1. Li<sub>2</sub>PdF<sub>6</sub> (P4<sub>2</sub>/mnm, no. 136): r²SCAN0 (remark: without LO-TO splitting) ω<sub>max</sub>(Γ) 688 cm⁻¹